formula	system	functional	remark	result
hydrogenated amorphous silicon carbonitride (SiCN:H) with 39% H (modelled as Si36N22C28H54)	reaction Si-C + H2O → Si-OH + H-C of one molecule with one Si-C bond, at one 1.91 Å bond picked for a low transition state, with the attacked Si bonded to 1 N and 3 C, and the leaving C to 4 Si at angles of 99°, 102° and 108° to the bond	r2SCAN+rVV10	the glass is a bond-switching model	calculated gap of the cell at Γ (before the molecule comes) 3.89 eV; calculated gap of the cell at Γ (with the molecule beside it, before it reacts) 3.88 eV; calculated gap of the cell at Γ (in the product) 3.93 eV
a-Hf₂Si₂O₅N₂	reaction Si-N + NH3 → Si-NH2 + H-N of one molecule with one Si-N bond, at one 1.7 Å bond picked as typical, with the attacked Si bonded to 2 O and 2 N, and the leaving N to 3 Si at angles of 122° and 123° to the bond	r2SCAN+rVV10	a learned potential made the glass	calculated gap of the cell at Γ (before the molecule comes) 3.14 eV; calculated gap of the cell at Γ (with the molecule beside it, before it reacts) 3.15 eV